We ran DFT-PBEsol on the band of the symmetric N-H stretch of weakly hydrogen-bonded NH2 bonded to Hf and Si (2 modes per cell) at the reacting site after the step N-H* + N-HfCl3* → (N)2HfCl2* + HCl (earlier: HfCl4 binds at N-H and loses Cl as HCl) on (0001) face of beta-Si₃N₄ carrying 6.0 NH₂ sites and 6.0 NH sites per nm² (computational cell 1.5 nm² in area) (remark: not checked against measurements; another conformer than in r2SCAN+rVV10; the product may have lower forms) and found that its IIR per cell (E ⊥ surface) is 17 km/mol.

When the band of the symmetric N-C stretch of CH2 bonded to C and N (mixed with the C-C stretch of CH3 bonded to C; rock of CH3 bonded to C; the higher in wavenumber of 2 such; one mode per cell) at the reacting site after the step Si-H* + Hf(NEt2)4 → Si-Hf(NEt2)3* + HNEt2 on 2×1-reconstructed (100) face of silicon with one hydrogen atom chemisorbed on every dimer atom (computational cell 1.2 nm² in area) is calculated with rev-vdW-DF2 (remark: not checked against measurements; the product may have lower forms), the IIR per cell (E ⊥ surface) is 0.3 km/mol.